With GGA-PBEsol, we obtain for an AuO(110) slab in I41/a, #88 (9.6 Å thick) an electron affinity χ of 6.2 eV.
Calculations on indium on the cadmium site (In_Cd) (site 4 of 4) in Cd4Hg2S3Se3 in Pmm2, #25 (1/8 substitution) with r²SCAN yield a lattice parameter a of 4.277 Å, a lattice parameter b of 4.292 Å, a unit-cell parameter c of 18.10 Å, a doped-site bond distance d_avg, averaged over the 4 nearest neighbours of 2.529 Å and a volume change per atom of 1.487 %.
Calculations on GeC7 in Cm, #8 with GGA-PBEsol yield a volume of 7 A^3/atom.
Calculations on ordered MgAl1.5In0.5Te4 in Pm, #6 with sX-LDA yield a computed band gap Eg of 1.3 eV.
Calculations on Rb2TeSe2 in Cmc21, #36 with HSE yield an E_f of -0.9 eV atom⁻¹.
With GGA-PBEsol, we obtain for a CoFe2Se4(010) slab in C2/m, #12 (6.9 Å thick) a surface energy of 0.7 J/m2.
Calculations on a thin (001)-oriented layer of CaPdIn2 (thickness ≈ 8 Å, Sn substituted for the outermost In) with HSE yield a computed band gap Eg of 0.0 eV.
Calculations on a 2D slab of TaW2S4Se2 in Cm, #8 (N = 2 layers) with r2SCAN+D3(BJ) yield a cleavage energy Ecl of 0.5 J/m2.
Calculations on a neutral aluminum antisite on the arsenic site (Al_As) (site 2 of 2) in Al7As4Sb3 in Imm2, #44 (28-atom cell, chemical potentials of the pure elements) with PBEsol+D3(BJ) (remark: doubtful: it includes the strain energy of another functional's geometry) yield a formation energy E_f of 3.3 eV.
Calculations on ordered Cd0.4Zn0.6S0.8Se0.2 in I-4m2, #119 with N12 yield a me* of 0.16 m0.
Calculations on a neutral Pd-on-Sn antisite (5-fold site) in Ba2ScPd4Sn3 in P-4m2 (30-atom cell, from the pure elements) with HSE (remark: doubtful: it includes the strain energy of another functional's geometry) yield a formation energy E_f of 1.1 eV.
With MACE-MPA-0 (machine-learned potential), we obtain for a neutral Ni vacancy (site 1 of 3) in VNi7 in P-6m2 (24-atom cell, Ni-rich) a formation energy E_f of 1.6 eV.
Calculations on HfTe2 in P63mc with r2SCAN+D3(BJ) yield a lattice parameter a of 3.971 Å and a unit-cell parameter c of 13.73 Å.
With PET-OMat-S (machine-learned potential), we obtain for Ti3Co3RuAl in C2221, #20 a volume of 13 A^3/atom.
With GGA-PBEsol, we obtain for the neutral hydrogen interstitial (H_i) in TiAu in P4/mmm, #123 (calculated in a cell of 32 atoms) a density of electronic states g(E) within roughly 0.4 eV on either side of the Fermi level of 1.145 states/eV per atom.
Calculations on Pt2Cu in Pnma, #62 with PET-OMAD-S (machine-learned potential) yield an E_f of -0.1 eV atom⁻¹.